Formula  Symmetry  Method  Remark  Effective mass of electrons [m₀]
Sr₂InO₃Cl  #129  PBEsol  -  0.34
Sr₂CdC₃N₆  #12  PBEsol  -  0.77
HgIn₂Te₃Se  #8  AM05  -  0.08
Li₂CdSnS₄  #121  HSE06  -  0.26
KPbSeI  #160  rMS-RPBEl  -  0.67
Hf2TiS3Se3  P3m1  SCAN  -  0.98
CdZn4Se4Te  Cm  PBEsol  -  0.08
CdSnSeO₆  #149  r²SCAN  -  0.27
K2LiSb  R3m  LDA  -  0.16
Na₂MgCdAs₂  #115  r²SCAN  -  0.09
AlGa₃SnAs₂Se  #8  r²SCAN  -  0.07
Cs3Li2I5  Imm2  AM05  doubtful: it relaxed to a cell whose proportions differ from the given one's by over 8%  0.29
HRhS₂  #31  r2SCAN+D3(BJ)  -  0.34
BeHgS2  R3m  TASK  -  0.22
SrCaGaSbO₆  #82  LDA  -  0.33
BaPb₂S₃  #71  HSE06  doubtful  0.27
Zr2Pt2GeSi  R3m  HLE17  -  1.04
Ba2Sr4ZrO8  I4/mmm  r2SCAN+D3(BJ)  -  0.58
Ge4S7O  P1  PBEsol  -  0.76
K₃Cu₃Sb₂  #166  PBEsol  doubtful  0.38
Rb2TlI3  Immm  r²SCAN  doubtful  0.48
Rb3HCl2  P-3m1  PBEsol  -  0.46
In₅P₃As₂  #119  r²SCAN  -  0.04
BaSrAlTaO6  F-43m  LMBJ  -  1.08
Na2Mg2AsSb  P4mm  optPBE-vdW  -  0.14
Sr₂Au₂AsPO₈  #38  r2SCAN+D3(BJ)  -  0.45
Zn₅S₃Te₂  #5  PBEsol  -  0.12
Rb₂KTlI₄  #10  HLE16  doubtful  0.83
ZnAlPSe  #160  BEEF-vdW  -  0.15
Sr2YAlAg2Se6  Cm  PBEsol  -  0.42
Cs₂LiAgThO₄  #8  PBEsol  -  0.65
Ag₂GeTe₃  #36  r²SCAN  doubtful: the gap is so narrow that the bands may be inverted  0.06